DFT results

Crystal  Case  Functional  Remark  I_IR per cell (in-plane, x + y) [km/mol]
Si(100)-(2×1), with one H on each dimer atom  band of the bend of CH bonded to two C and Ru (mixed with the C-C stretch of CH bonded to two C and Ru; wag of CH2 bonded to two C; the highest in wavenumber of 5 such; one mode per cell) at the reacting site after the step Si-H* + Ru(EtCp)(dmpd) → Si-Ru(EtCp)* + Hdmpd (dmpd = 2,4-dimethylpentadienyl), 1.2 nm² cell  DFT-PBEsol  not checked against measurements; the product may have lower forms; rough, from few k-points  9.5